Simulation summary

r²SCAN gives Br at the fcc Cu Σ5 (310)[001] symmetric tilt GB (solute on the Cu site 1.1 Å away from the interface plane, boundary area of 0.81 nm² per solute atom) (remark: this method missed its lab check) an impurity segregation energy with respect to the substitutional position in bulk Cu (negative = attractive) of -1.24 eV.